Computed values

With r²SCAN+rVV10//rev-vdW-DF2, we obtain for IrO3 adsorbed on Ir(100) (remark: the same calculation in rev-vdW-DF2 missed its lab check on binding energies; some starts fell apart, so it may be short-lived) a harmonic Gibbs free energy of adsorption at 10 Pa and 200 °C of -2.93 eV, a harmonic Gibbs free energy of adsorption at 10 Pa and 300 °C of -2.63 eV and a harmonic Gibbs free energy of adsorption at 10 Pa and 400 °C of -2.34 eV.
Calculations on CH₃C(CH₂)NH₂ on Al-terminated NiAl(100) with rev-vdW-DF2 (remark: this method missed its lab check on binding energies) yield a harmonic Gibbs free energy of adsorption at 10 Pa and 200 °C of -1.15 eV, a harmonic Gibbs free energy of adsorption at 10 Pa and 300 °C of -0.85 eV and a harmonic Gibbs free energy of adsorption at 10 Pa and 400 °C of -0.56 eV.
With optB88-vdW//rev-vdW-DF2, we obtain for CH₃NHCH₂CH₂N(CH₃)CH₃ on Al-terminated Ni₂Al₃(101̄1) (remark: the same calculation in rev-vdW-DF2 missed its lab check on binding energies) a harmonic Gibbs free energy of adsorption at 10 Pa and 200 °C of -0.36 eV, a harmonic Gibbs free energy of adsorption at 10 Pa and 300 °C of -0.05 eV and a harmonic Gibbs free energy of adsorption at 10 Pa and 400 °C of 0.26 eV.
With optB88-vdW//rev-vdW-DF2, we obtain for AlH2(N(CH3)2) adsorbed on Al/Cu-terminated θ-CuAl2(101) (remark: the same calculation in rev-vdW-DF2 missed its lab check on binding energies) a harmonic Gibbs free energy of adsorption at 10 Pa and 200 °C of -0.63 eV, a harmonic Gibbs free energy of adsorption at 10 Pa and 300 °C of -0.36 eV and a harmonic Gibbs free energy of adsorption at 10 Pa and 400 °C of -0.09 eV.
Calculations on Al(C₂H₅)Cl₂ on Al-terminated D0₂₃-ZrAl₃(110) with rev-vdW-DF2 (remark: this method missed its lab check on binding energies) yield a harmonic Gibbs free energy of adsorption at 10 Pa and 200 °C of -0.65 eV, a harmonic Gibbs free energy of adsorption at 10 Pa and 300 °C of -0.37 eV and a harmonic Gibbs free energy of adsorption at 10 Pa and 400 °C of -0.10 eV.